[DFT (r2SCAN)] N on O's site in amorphous InGaZnO4, charge +1, as N bonded to an O, with O bonded to Ga at 1.98 Å, In at 2.20 Å, and N bonded to Ga at 1.87 Å, Ga at 1.93 Å, Zn at 1.95 Å (remark: a learned potential made the glass): O-N bond length = 1.587 Å, highest harmonic wavenumber of the defect's atoms, with the host held = 803 cm-1, Bader charge of that O = -0.89 e, Bader charge of that N = -0.95 e